Computed values

Q: What does r2SCAN meta-GGA give for a neutral Cs vacancy (next to 1 P) in Cs2Sr2PAs in P4mm (24-atom cell)?
A: The largest shift of a host atom is 0.353 Å.

Q: What does r2SCAN meta-GGA give for a neutral Sc interstitial in MgScZn3 in P21/m (40-atom cell)?
A: The largest shift of a host atom is 1.289 Å.

Q: What does r2SCAN meta-GGA give for a neutral O monovacancy (site 3 of 3) in Ba2LaNbO6 in No. 14 (40 atoms per supercell)?
A: The largest shift of a host atom is 0.238 Å.

Q: What does r2SCAN meta-GGA give for neutral B at an interstitial site in CsCl-type CaPd (32 atoms per supercell)?
A: The largest shift of a host atom is 0.171 Å.